amorphous mixed oxide of indium, gallium and zinc in the atomic proportions 1:2:1, In atom (neighbours O at 2.13, 2.13, 2.14, 2.16, 2.22 and 2.44 Å; nearest metal Zn at 3.02 Å; 3.61 Å from the defect) at an O vacancy (charge +1; the missing O was bonded to 3 Ga; nearest metals Ga at 1.8 Å, Ga at 1.9 Å, Ga at 2.1 Å, Zn at 2.7 Å and Ga at 3.6 Å)
functional: HSE06 on r2SCAN geometries
remark: not checked against measurements; a learned potential made the glass; this method's Ga and In couplings were 30 to 70% too small in two measured radicals; the isotropic part lacks core polarization; this form is never the stable one in HSE06
A_iso(¹¹⁵In): 43.6 MHz
principal value of A(¹¹⁵In) with the smallest magnitude: 41.1 MHz
¹¹⁵In hyperfine coupling tensor principal component (intermediate in magnitude): 41.6 MHz
largest-magnitude eigenvalue of the In-115 hyperfine matrix: 48.1 MHz

Rh(111) with 1.0 F/nm² on the terrace, etch step *RhF + *F → RhF2(g) (the Rh is an adatom, and takes F from the terrace), periodic surface cell, 0.99 nm² in area
functional: RPBE//r2SCAN+rVV10
remark: not checked against measurements; a higher saddle may lie on the way; its electronic state is in doubt; r2SCAN+rVV10's magnetism here may be an artefact
activation energy: 0.10 eV
reverse barrier from the adsorbed products: 0.23 eV

a Ga dangling bond (backed by two As and one O) near the interface of Al2O3 on cation-terminated In0.5Ga0.5As(001), 0.5 Å into the In0.5Ga0.5As from interface 1, the upper cation-terminated (001) face of In0.5Ga0.5As against Al2O3, total charge 0, reaction: Ga-H → bare Ga + H in a nearby bond
functional: HSE06 + transition-state theory with a kT/h prefactor
remark: one path at one site in one model; the bonds that change differ from those named; the products have a lower arrangement; not checked against measurements
log10 of the ZPE-corrected reverse rate constant in s⁻¹ at 125 °C: 7.7
log10 of the ZPE-corrected reverse rate constant in s⁻¹ at 400 °C: 10.1

C out-diffusion at the Ni/Si-terminated NiSi(111) surface, axes b < a < c, 1.3 C atoms/nm², from its most stable site up to 2.15 Å deep to that on the surface
functional: r2SCAN+rVV10 on rescaled rev-vdW-DF2 geometries
remark: not checked against measurements; a host atom moved far off its site; the saddle leads to a state with a displaced host atom
ZPE-uncorrected overall barrier: 0.78 eV

isolated C⁰–Lu⁰ atom pair, lowest electronic state identified
functional: scalar-relativistic r2SCAN
energy gap between the two lowest electronic configurations found at 0.2 Å: 0.91 eV
energy gap between the two lowest electronic configurations found at 0.25 Å: 0.40 eV
energy gap between the two lowest electronic configurations found at 0.3 Å: 0.42 eV
energy gap between the two lowest electronic configurations found at 0.6 Å: 0.20 eV
energy gap between the two lowest electronic configurations found at 0.7 Å: 0.40 eV
energy gap between the two lowest electronic configurations found at 0.8 Å: 0.83 eV

Zr2Si [I4/mcm], Zr vacancy
functional: DFT (r2SCAN)
relaxation volume in a 96-site supercell: -3.2 Å³

reaction MoH2(Cp)* → MoH(Cp)* + H* on Mo(111)
functional: harmonic transition-state theory on optB88-vdW//rev-vdW-DF2
remark: the same calculation in rev-vdW-DF2 missed its lab check on barriers
log10(kf/s⁻¹) at 200 °C: 12.0
log10(kf/s⁻¹) at 300 °C: 12.2
log10(kf/s⁻¹) at 400 °C: 12.4
common logarithm of the rate constant of the back reaction in s⁻¹ per site, at 300 °C and unit coverages: 10.6

gaseous Ge(NH2)2, name: diamidogermanium
functional: ωB97X-D3(BJ)
ZPVE: 1.388 eV
min. harmonic vib. freq.: 260 cm^-1
highest harmonic vibrational frequency: 3713 cm^-1

gaseous AlCl(OSiH3), name: chloro(siloxo)aluminium
functional: ωB97M-V//ωB97X-D3(BJ)
Al 3s component of the MO hosting the attached electron after geometry relaxation of the anion: 53 %
Al 3p component of the MO hosting the attached electron after geometry relaxation of the anion: 22 %
Cl 3p component of the MO hosting the attached electron after geometry relaxation of the anion: 12 %
excess-electron MO fraction outside the free atoms' occupied AO shells (optimized anion): 5 %
r_rms (added-electron orbital, anion at its optimized geometry): 1.9 Å

gas-phase dissociation MoCp2(OH) → MoCp2 + OH
functional: r2SCAN-D4//ωB97X-D3(BJ)
remark: not checked against measurements
D_0: 3.18 eV

wurtzite AlN with Nd on 4.17% of the cation sites, stress-free, one quasi-random Al46Nd2N48 cell
functional: DFT-PBEsol
static k value perpendicular to the c-axis at fixed strain: 8.87
static dielectric constant parallel to c at constant strain, ε∥^S: 10.54

*TaNBr2 + *H → *TaNBr + *HBr step over N-terminated ε-phase TaN(10-11)
functional: optB88-vdW//rev-vdW-DF2
remark: this method puts whole depositions too far uphill
ΔE_rxn (species adsorbed separately): 2.67 eV

the gas-phase dissociative electron attachment e⁻ + PdF4 → PdF3 + F⁻
functional: ωB97M-V//ωB97X-D3(BJ)
remark: not checked against measurements
minimum energy thermochemically required for the reaction at 0 K: -1.92 eV

clean W(110), reaction Ru(EtCp)2 → Ru(EtCp)* + EtCp* (Ru(EtCp)2 = bis(ethylcyclopentadienyl)ruthenium), at a gas pressure of 10 Pa, in a 1.13 nm² simulation cell
functional: transition-state theory on optB88-vdW//r2SCAN+rVV10
remark: r2SCAN+rVV10 missed its lab check on sticking probabilities; a higher saddle may lie on the way; crowded by its periodic images; the adsorbed molecule has a nearly broken bond; the product can fall back, so it assumes a further step that takes 1 s; with estimated vibrations
log10 of the net turnover frequency in s⁻¹ at 150 °C, neglecting competing reactions: 2.0
log10 of the net turnover frequency in s⁻¹ at 250 °C, neglecting competing reactions: 1.6
log10 of the net turnover frequency in s⁻¹ at 350 °C, neglecting competing reactions: 1.4
log10 of the net turnover frequency in s⁻¹ at 450 °C, neglecting competing reactions: 1.2

CO adsorbed on bare α-MoO3(010), coverage 0.77 per nm², intact
functional: r2SCAN+rVV10
remark: electrons probably enter the slab's conduction band, so it's sensitive to the cell and method; at best metastable, as a reacted form is lower in r2SCAN+rVV10; a bond of the surface opens
distortion energy of the surface on adsorption: 4.70 eV
deformation energy of the adsorbate: 0.01 eV
interaction energy of the deformed adsorbate and surface: -4.94 eV
dispersion component of the adsorption energy from the nonlocal correlation functional: -0.10 eV
adsorption-induced change in zero-point energy: 0.14 eV
highest harmonic wavenumber of the adsorbate: 2405 cm^-1

amorphous Ta2O5 with 4.7 OH per nm², reaction [C6H5N]H* + Hf(NMe2)4 → [C6H5N]Hf(NMe2)3* + HNMe2 (Hf(NMe2)4 = tetrakis(dimethylamido)hafnium) at a full inhibitor layer of aniline (bound by aniline + OH* → C6H6N* + H2O; 3.9 per nm²), 1.27 nm² cell
functional: HSE06-D3(BJ)//r2SCAN+rVV10
remark: not checked against measurements; one patch of a glass that a learned potential made; the slab has a lower form
ΔE_rxn (separated reactants → separated products): 0.32 eV

the aqueous cleavage of the Sn-N bond of Sn(OH)3-NHSn(OH)3 (a cluster model of the oxidised surface of a nitride of Sn) by OH⁻, 3 further explicit waters, etchant at 1 mol/L, hydrolysis
functional: ωB97M-V/SMD//B3LYP-D4
remark: this method missed its lab check; the metal has fewer neighbors than in many solids, so may react far more easily than its film; the metal may hold too few waters; ωB97M-V's barriers on metals are below measured ones; forms with a further bridge, which can be much lower, were left out
activation free energy at 25 °C (largest rise from the reactants or any earlier minimum): 53.9 kJ mol⁻¹
common logarithm of the transition-state theory (TST) rate per bond per second in 1 molar etchant at 25 °C: 3.4

the gas-phase reaction Al(CH2CHCH2)I2 → AlI + CH2CHCH2I
functional: PBE0-D3(BJ)
remark: the same calculation in ωB97M-V missed its lab check on main-group barriers; the saddle lies below the separated products; a bond opens before this saddle, over an unknown barrier
activation enthalpy ΔH‡ at 298 K, one step: 227.2 kJ mol⁻¹
ΔS‡(298 K, 1 bar), single step: -10 J/(mol K)

β-Si3N4 [P6_3/m], point defect O_N, N site at Wyckoff 2c (3-fold axis), q = -1, without phonon–carrier scattering, orientational average
functional: HSE06 (partly with r2SCAN force constants) + T-matrix and Boltzmann transport
remark: the same calculation in r2SCAN missed its lab check on dopants that give free carriers; the defect's scattering is probably a little low; this method makes the pure crystal's conductivity far too high
κ_lat(300 K) at a defect concentration of 1×10¹⁷ cm⁻³: 204 W/mK
κph (T = 300 K, n_def = 1 × 10¹⁸ cm⁻³): 201 W/mK
phononic thermal conductivity at 300 K with 1 × 10¹⁹ defects per cubic centimetre: 181 W/mK
lattice contribution to the thermal conductivity at 300 K with 1 × 10²⁰ defects per cm³: 112 W/mK
κ_lat(300 K) at a defect concentration of 1×10²¹ cm⁻³: 47.4 W/mK

HfO2, O primary knock-on atom (PKA), monoclinic baddeleyite structure, axes a < b < c, β = 99°, bonded to 3 Hf, 192-atom cell at 0 K, kicked along [0.79 -1 0.68], 33° from pointing at a bonded neighbour, on a line that passes 1.0 Å from the O atom 2.6 Å ahead, one trajectory after a recoil of 29.7 eV
functional: r2SCAN molecular dynamics
potential energy relative to the perfect crystal at 314.62 fs: 14.26 eV
potential energy relative to the perfect crystal at 468.37 fs: 11.81 eV

gaseous InMe(OH), name: hydroxo(methyl)indium
functional: ωB97M-V//ωB97X-D3(BJ)
remark: not checked against measurements
ionisation energy (vertical): 7.63 eV
adiabatic ionization potential: 6.65 eV
vertical electron affinity: 1.28 eV
EA_adiab: 1.65 eV
vertical electron detachment energy of the anion: 1.99 eV

β-Ga2O3 [C2/m], point defect C_O, oxygen site having 3 gallium neighbours, mean distance 1.87 Å, excess of spin-up over spin-down worth 0 μB at charge 0 and 1 μB at charge -1
functional: DFT (r2SCAN)
remark: the host also self-traps holes; such energies were too low in their lab check
vertical emission energy for radiative hole capture at charge state -1: 1.18 eV

Al2Cu [I4/mcm], point defect N_i, theta-phase crystal structure, 96 atomic sites per supercell
functional: DFT (r2SCAN)
q_Bader(N): -2.41 e
nearest N–Al separation: 1.89 Å
coordination number of N: 4
relaxation volume ΔV_rel: 6.1 Å³
lowest principal component of the defect's elastic dipole: 0.7 eV
middle eigenvalue of the elastic dipole Pij: 6.4 eV

clean Ru(0001), band of the antisymmetric Si-C stretch of CH3 bonded to Ru and Si (one mode per cell) at the reacting site before the step Cl* + SiMe3* → SiMe3Cl (earlier: SiMe3Cl dissociates at its bond to Cl), computational cell 1.0 nm² in area
functional: r2SCAN+rVV10
remark: not checked against measurements
out-of-plane IR intensity per cell: 0.1 km/mol

w-AlN:Cr with Cr at 4.17% of cation sites, stress-free, Al46Cr2N48 SQS supercell, one configuration
functional: hybrid DFT (HSE06)
remark: this method missed its lab check
calculated bandgap energy (counting any defect levels): 2.40 eV

dried a-SiO2 with strained, exposed Si sites and 1.4 free OH/nm², reaction Hf(NMe2)4 → HfC4H12N2* + C2H6N* + C2H6N* (Hf(NMe2)4 = tetrakis(dimethylamido)hafnium) at a full inhibitor layer of butanethiol (bound by BuSH → C4H9S* + H*; 0.7 per nm²), at a gas pressure of 10 Pa, in a 1.45 nm² simulation cell
functional: transition-state theory on optB88-vdW//r2SCAN+rVV10
remark: not checked against measurements; an unconfirmed saddle; one patch of a glass that a learned potential made; the product can fall back, so it assumes a further step that takes 1 s; the slab has a lower form; with estimated vibrations
log10 of the net turnover frequency in s⁻¹ at 150 °C, neglecting competing reactions: -2.4
log10 of the net turnover frequency in s⁻¹ at 250 °C, neglecting competing reactions: -2.7
log10 of the net turnover frequency in s⁻¹ at 350 °C, neglecting competing reactions: -5.5

electron-induced cleavage of a free Pt(CO)2(PH3) molecule into neutral Pt(CO)2, the PH3⁺ fragment ion and 2 outgoing electrons
functional: ωB97M-V//ωB97X-D3(BJ)
remark: not checked against measurements
minimum energy thermochemically required for the reaction at 0 K: 10.74 eV

otherwise H-terminated Si(001)-2×1, band of the Si-H stretch of SiH bonded to Cl and two Si (one mode per cell) at the reacting site before the step Cl* + H* → HCl(g) (with both atoms from the first of two neighbouring top atoms that aren't dimerised (SiH-Cl and SiH-H); each site atom also has an outer H), computational cell 2.4 nm² in area
functional: DFT-PBEsol
harmonic frequency ω: 2057 cm^-1

ZrAl3 [I4/mmm], point defect Al_Zr, Al3Zr-type structure
functional: LAK + defect scattering theory
remark: not checked against measurements
direction-averaged residual resistivity per atomic percent in the dilute limit: 40.9 μΩ cm per at.%

[GeCl6]²⁻ in aqueous solution, octahedral structure, 2S + 1 = 1
functional: ωB97M-V/SMD//B3LYP-D4 with 12 explicit outer waters
total intrinsic atomic orbital (IAO) charge on the outer waters: -0.35 e

anion-substituted WZ Al0.67Sc0.33N ([P] = 4.17% of anions), stress-free, Al32Sc16P2N46 SQS supercell, one configuration
functional: hybrid DFT (HSE06)
remark: this method missed its lab check
calculated bandgap energy (counting any defect levels): 3.36 eV

monoclinic P21/c HfO2 doped with 6.25% Si on the cation sites, in-plane cell vectors of the polar phase's (111) plane scaled by -3% biaxial strain, own orientation of lowest energy, one special quasi-random Hf30Si2O64 cell
functional: DFT (LDA)
remark: not checked against measurements; the monoclinic phase is strongly distorted
pseudocubic lattice parameter, shortest axis: 4.940 Å
second-longest pseudocubic lattice parameter: 5.067 Å
pseudocubic long-axis length: 5.268 Å